At the rev-vdW-DF2//r²SCAN+rVV10 level, the etch step (*O)3SiH + HF(g) → (*O)3SiF + H2(g) (HF replacing H) on α-cristobalite SiO2(101) with 4.9 Si-H per nm² (in-plane cell area of 1.63 nm²) (remark: not checked against measurements) shows an energy of adsorption before reaction (negative = favourable) of -0.29 eV, a ΔE (separated reactants → separated products) of -1.37 eV, a reaction energy from separated reactants to adsorbed products of -1.44 eV and an energy required to desorb the volatile reaction product of 0.06 eV.
At the r²SCAN+rVV10 level, the etch step (*Si)2(*SiH)SiF + HF(g) → (*Si)(*SiH)SiF2 + *SiH (HF breaking the Si-Si back bond; biaxially strained by +2%) on (2×1) Si(100) with one hydrogen atom chemisorbed on each atom of the surface dimers (in-plane cell area of 1.23 nm²) (remark: not checked against measurements) shows an energy of adsorption before reaction (negative = favourable) of -0.40 eV and a product energy minus the sum of the isolated reactant energies of -0.96 eV.